* Cu3 Li1 Te4 Ti1 in #215, Mn atom occupying a Li lattice site (Mn$_{Li}$), 1 in 4: DFT (r2SCAN) total magnetization of the cell 4 Bohr magnetons
* Al5P4As in Cm: hybrid DFT (HSE06) calculated widest band gap in the vicinity of the Fermi level 2.192 eV, calculated HOMO-LUMO energy gap ΔE$_{HL}$ 2.192 eV
* Mg2Cd2HgS5 in Cm: hybrid DFT (HSE06) conduction-band effective mass 0.21 mₑ
* Br1 Co2 Na5 S4 in #44, Sb atom occupying a S lattice site (Sb$_{S}$), 1 in 12: DFT (r2SCAN) lattice parameter a 9.143 Å, unit-cell edge length b 9.197 Å, unit-cell parameter c 6.271 Å, mean dopant-site bond length (CN = 2) 2.516 Å, ΔV/V (per-atom volumes) 2.798 %
* Cd2 Hg1 O3 in #9: r2SCAN+D3(BJ) formation energy per atom -0.97 eV per atom
* Al1 Ni4 P1 Pd1 in #123, Pt atom occupying a Pd lattice site (Pt$_{Pd}$), 1 in 4: r2SCAN+SOC density of states within about 0.4 eV of the Fermi energy 0.285 states/eV per atom
* S7 Te1 V1 W3 in #156, neutral missing W atom (Va$_{W}$) (site 3 of 3), 36-atom cell: HSE03 total magnetization of the cell 3.03 Bohr magnetons, largest on-site spin moment 1.040 Bohr magnetons
* MgPbSnSe3 in P3m1, (11-20) surface, 8.3 Å film: hybrid DFT (HSE06) specific surface energy 0.19 J m⁻²